Simulation summary

Within HSE, Pt2Ge [I4/mmm] is found to have an electronic density of states near the Fermi level (within about 0.4 eV) of 0.231 states/eV per atom.
Within r2SCAN+D3(BJ), TiSn₂S₂Te₂Se₂ [C2/m, #12] is found to have an electronic density of states near the Fermi level (within about 0.4 eV) of 0.266 states/eV per atom and a mixing enthalpy with respect to C2/m TiSn₂S₂Se₄ and C2/m TiSn₂S₂Te₄ of 9.574 meV atom⁻¹.
Ba5Pt2In [Fmmm] was studied in optB88-vdW, where its electronic density of states near the Fermi level (within about 0.4 eV) equals 0.737 states/eV per atom.
Cu substituting for Pd in YPdZn4 [F-43m] (1 in 4) was studied in HSE, where its electronic density of states near the Fermi level (within about 0.4 eV) equals 0.416 states/eV per atom.
Within GGA-PBEsol, a neutral Zr vacancy in Zr2CoNi9 [P4/mmm] (48-atom cell) is found to have an electronic density of states near the Fermi level (within about 0.4 eV) of 0.938 states/eV per atom, a spin polarization around the Fermi energy of -48.83 % and a largest local magnetic moment (spin contribution) of 2.002 μ_B.
Ni4AgAuSn8 [C2/m] was studied in SOGGA11, where its electronic density of states near the Fermi level (within about 0.4 eV) equals 0.364 states/eV per atom.
The point defect Lu_{Sc} in ScAgZn₂ [Fm3̄m, #225] (1 out of 8) was studied in optB88-vdW, where its electronic density of states near the Fermi level (within about 0.4 eV) equals 0.399 states/eV per atom.
Within GGA-PBEsol, Hf3Ni4Ge2Si2 [Immm] is found to have an electronic density of states near the Fermi level (within about 0.4 eV) of 0.370 states/eV per atom, an isotropic shear modulus μ (Hill approximation) of 110.8 GPa, a VRH Young's modulus of 276.5 GPa, a maximum zone-centre vibrational frequency of the computational cell of 413.3 1/cm, a VRH Poisson's ratio of 0.248 and a vL (polycrystal) of 5.625 km/s.
D022 TiAl3 [I4/mmm] was studied in rMS-RPBEl, where its electronic density of states near the Fermi level (within about 0.4 eV) equals 0.457 states/eV per atom.
A neutral Ge interstitial in Sc2Ge2Te5 [R3m] (36-atom cell) was studied in r2SCAN+rVV10, where its electronic density of states near the Fermi level (within about 0.4 eV) equals 0.225 states/eV per atom.
Within DFT-LDA, the point defect Hf_{Ni}⁰ in HfPt₂NiSi₄ [Pm, #6] (32 atoms per supercell) is found to have an electronic density of states near the Fermi level (within about 0.4 eV) of 0.402 states/eV per atom.
Within HSE, the point defect Mg_{Pd} in B2 PdCu [Pm3̄m, #221] (with 12.5% magnesium) is found to have an electronic density of states near the Fermi level (within about 0.4 eV) of 0.181 states/eV per atom.
The point defect Ga_{Mg} in MgCdSSe [P4/mmm, #123] (1 out of 8) was studied in HSE (remark: doubtful: this method may have relaxed the cell to another structure than the given one), where its electronic density of states near the Fermi level (within about 0.4 eV) equals 0.084 states/eV per atom.
The point defect Cl_{Te} (site 2 of 2) in Y₈As₃Te₄S [R3̄m, #166] (with 12.5% chlorine) was studied in r²SCAN, where its electronic density of states near the Fermi level (within about 0.4 eV) equals 0.380 states/eV per atom.
Cu₆NbWTe₈ [P4̄m2, #115] was studied in SG4, where its electronic density of states near the Fermi level (within about 0.4 eV) equals 0.575 states/eV per atom.
The point defect Ag_{Ir} in TaIrSi [Pnma, #62] (with 25% silver) was studied in r²SCAN, where its electronic density of states near the Fermi level (within about 0.4 eV) equals 0.415 states/eV per atom.
V2TaNb2C5 [C2/m] was studied in r²SCAN, where its electronic density of states near the Fermi level (within about 0.4 eV) equals 0.377 states/eV per atom.
Within SG4, Zr₅C₄N [C2/m, #12] is found to have an electronic density of states near the Fermi level (within about 0.4 eV) of 0.181 states/eV per atom.
The point defect Zn_{Ga} in HfFeCoGa [F4̄3m, #216] (1 out of 8) was studied in r2SCAN+rVV10+SOC, where its electronic density of states near the Fermi level (within about 0.4 eV) equals 0.498 states/eV per atom.
SrPdAs [P6₃/mmc, #194] was studied in MGGAC (remark: doubtful), where its electronic density of states near the Fermi level (within about 0.4 eV) equals 0.422 states/eV per atom.
Within OFR2, the point defect Cu_{Au}⁰ (site 2 of 7) in Au₁₄CuGe [Amm2, #38] (32 atoms per supercell) is found to have an electronic density of states near the Fermi level (within about 0.4 eV) of 0.327 states/eV per atom.
Within GGA-PBEsol, Sc₁₀Ga₃Bi₃ [P6̄2m, #189] is found to have an electronic density of states near the Fermi level (within about 0.4 eV) of 0.807 states/eV per atom.
The point defect Ta_{Al}⁰ in Ta₄Al₃ [P6/mmm, #191] (28 atoms per supercell) was studied in r2SCAN+SOC, where its electronic density of states near the Fermi level (within about 0.4 eV) equals 0.635 states/eV per atom.
The point defect Ge_{In} in MgIn₂Bi [P4/mmm, #123] (1 out of 16) was studied in HSE (remark: doubtful), where its electronic density of states near the Fermi level (within about 0.4 eV) equals 0.382 states/eV per atom.
Within HSE, SrRuNiSi₂ [I4̄m2, #119] is found to have an electronic density of states near the Fermi level (within about 0.4 eV) of 0.266 states/eV per atom.
Rh substituting for Ir in SrCa2LaIr [P2/m] (1 in 6) was studied in BEEF-vdW, where its electronic density of states near the Fermi level (within about 0.4 eV) equals 0.778 states/eV per atom.
The point defect Al_{Mo}⁰ in Mo₂Zn₉Al₃ [P3̄m1, #164] (42 atoms per supercell) was studied in r2SCAN+rVV10, where its electronic density of states near the Fermi level (within about 0.4 eV) equals 0.232 states/eV per atom.
Fe substituting for Co (site 1 of 3) in Co3Pt3Cu [R3m] (16.7% Fe) was studied in r²SCAN, where its electronic density of states near the Fermi level (within about 0.4 eV) equals 0.834 states/eV per atom, its spin polarization around the Fermi energy equals -60.37 %, its total magnetization of the cell equals 14.9 μ_B and its largest local magnetic moment (spin contribution) equals 3.147 μ_B.
The point defect V_{Hf}⁰ (7-fold site) in Hf₅CuSb₃ [P6₃/mcm, #193] (36 atoms per supercell) was studied in GGA-PBEsol, where its electronic density of states near the Fermi level (within about 0.4 eV) equals 0.576 states/eV per atom.
Within r²SCAN, Sc5Si2Te [Fmmm] is found to have an electronic density of states near the Fermi level (within about 0.4 eV) of 1.131 states/eV per atom.
Within r²SCAN, ScPdSn [P6̄2c, #190] (remark: doubtful) is found to have an electronic density of states near the Fermi level (within about 0.4 eV) of 0.389 states/eV per atom.
AgCu₈In₃ [Cm, #8] was studied in r²SCAN, where its electronic density of states near the Fermi level (within about 0.4 eV) equals 0.358 states/eV per atom.